DFT results

Compound, Space group, System, Theory, Remark, Result
Ti4GaAlN2, P-6m2, -, PET-OMAD-S (machine-learned potential), -, shear modulus (Hill average) 101.2 GPa; Young's modulus (Hill average) 246.8 GPa; elastic constant C11 272.5 GPa; elastic constant C12 79.33 GPa; elastic constant C13 86.10 GPa; elastic constant C33 271.6 GPa
Zr4CuC2, Cmcm, "neutral Cu-on-Zr antisite (next to 3 C), 28-atom cell, from the pure elements", r2SCAN+SOC, doubtful: it includes the strain energy of another functional's geometry, formation energy 2.93 eV
SnAu2SrS4, "I222, No. 23", "(100) surface, 9.7 Å film", vdW-DF2, -, ionization energy 5.95 eV
AlIrTh, "P31m, No. 157", "Ni substituting for Ir (NiIr) (next to 3 Al and 6 Th), 1 in 9", DFT-PBEsol, -, substitution energy 0.99 eV
Pd2Ca2Sr, "P4/mbm, No. 127", "neutral Sr vacancy (VSr), 30-atom cell", DFT (r2SCAN), -, mean outward shift of the defect site's first shell of neighbours 0.144 Å; largest shift of a host atom 0.219 Å
SnCd2SiP4, "I-4, No. 82", "(100) surface, 11.5 Å film", hybrid DFT (HSE06), -, surface energy 0.85 J/m²
LaN2, "I4/mmm, No. 139", "neutral N vacancy (VN), 24-atom cell", DFT (r2SCAN), -, density of states within about 0.4 eV of the Fermi level 0.507 states/eV per atom
Rh3Ti4, "R-3, No. 148", "neutral C interstitial defect (C_i), 28-atom cell", DFT-PBEsol, -, density of states within about 0.4 eV of the Fermi level 0.964 states/eV per atom